{"compound": "orthorhombic ordered Cs0.5Na0.5Sn", "space_group": "Pbca", "method": "hybrid DFT (HSE06)", "theoretical band gap [eV]": 1.29}
{"compound": "hexagonal DyAlO3 (dysprosium aluminate)", "space_group": "P6_3cm", "method": "hybrid DFT (HSE06)", "remark": "4f levels left out", "theoretical band gap [eV]": 5.71}